crystal, system, theory, remark, ²⁹Si Fermi contact term [MHz], b(²⁹Si) (A∥ = a + 2b) [MHz]
diamond cubic silicon, "H–vacancy complex (H_{i}–V_{Si}), charge 0, spin 1/2, about Cs symmetry, nucleus: Si with 4 Si at 2.34 to 2.38 Å, 5.95 Å from the atom with the most spin, mean of 2 alike", HSE06, the isotropic part lacks core polarization, -15.3, -2.98